DFT results

formula, symmetry, system, functional, average DOS within approximately ±0.4 eV of the Fermi level [states/eV per atom]
PtPdSi, P31m, "neutral Si monovacancy (V_Si) (next to 6 Pd and 3 Pt), simulation box of 27 atoms", LDA, 0.357
Hf₃ZrNb₄N₈, P-6m2, -, r²SCAN, 0.357